Computed values

According to MACE-MPA-0 (machine-learned potential), orthorhombic Ta2WMoP4 in Pmm2 has a bulk modulus of 219 GPa.

At the DFT (r2SCAN) level, cubic LaYRuPd in F-43m shows a formation energy of -0.51 eV per atom.

According to DFT (PBEsol), TiTa3C2P2 in P3m1 has a bulk modulus of 243 GPa.

According to HISS, tetragonal Sc2HfIn3 in P4/mmm has a volume of 21.8 Å³ per atom.

At the DFT (r2SCAN) level, orthorhombic SrCaMg4Si2Sn2 in Amm2 shows a volume of 24.7 Å³ per atom.

At the SevenNet-l3i5 (machine-learned potential) level, rhombohedral NbCr2C2 in R-3m (+0.75% uniaxial strain along [1-100]) shows a lowest optical phonon at the zone centre (negative if imaginary) of 141.0 cm⁻¹.

At the hybrid DFT (HSE06) level, monoclinic AuAsTe4 in C2/m (at 3 GPa) shows a density of states within about 0.2 eV of the Fermi level of 0.440 states/eV per atom.

According to r2SCAN+D3(BJ), monoclinic BaSrAu2Sn in C2 has a computed band gap of 0.00 eV.